the step in which adsorbed (CH3)3CN and adsorbed O react to give adsorbed CH3C(CH2)(CH3)N and adsorbed OH on Mo(321) was studied in rev-vdW-DF2, where its C-H bond length in the transition state (breaking bond) equals 1.46 angstrom, its forming H-O bond distance at the TS equals 1.26 angstrom, its ν_imag of the transition state (magnitude, slab frozen) equals 1426 cm-1, its net charge on the adsorbate at the saddle point (Bader partitioning) equals -1.96 e and its ZPE(TS) − ZPE(reactant state) equals -0.16 eV.

Within rev-vdW-DF2, the elementary step CH2CNHCH* + * → CH2CNHC* + H* on Rh(111) is found to have a C-H bond length in the transition state (breaking bond) of 1.56 angstrom, a ν_imag of the transition state (magnitude, slab frozen) of 836 cm-1, a net charge on the adsorbate at the saddle point (Bader partitioning) of -0.38 e and a ZPE(TS) − ZPE(reactant state) of -0.17 eV.

Within rev-vdW-DF2, the reaction cyclo[C(CH2CH3)(O)CHCHCHCH]* → cyclo[C(CH2CH3)(O)CCHCHCH]* + H* on Ru(10-15) is found to have a C-H bond length in the transition state (breaking bond) of 1.53 angstrom, a ν_imag of the transition state (magnitude, slab frozen) of 957 cm-1, a net charge on the adsorbate at the saddle point (Bader partitioning) of -1.09 e and a ZPE(TS) − ZPE(reactant state) of -0.19 eV.

Within rev-vdW-DF2, the elementary step CH2NCH* + * → CHNCH* + H* on Ir(111) is found to have a C-H bond length in the transition state (breaking bond) of 1.47 angstrom, a ν_imag of the transition state (magnitude, slab frozen) of 630 cm-1, a net charge on the adsorbate at the saddle point (Bader partitioning) of -0.20 e and a ZPE(TS) − ZPE(reactant state) of -0.15 eV.

the elementary step CH3N(CH2)CH2CH(CH3)O* + * → CH3N(CH)CH2CH(CH3)O* + H* on Ni(111) was studied in rev-vdW-DF2, where its C-H bond length in the transition state (breaking bond) equals 1.68 angstrom, its ν_imag of the transition state (magnitude, slab frozen) equals 900 cm-1, its net charge on the adsorbate at the saddle point (Bader partitioning) equals -0.80 e and its ZPE(TS) − ZPE(reactant state) equals -0.17 eV.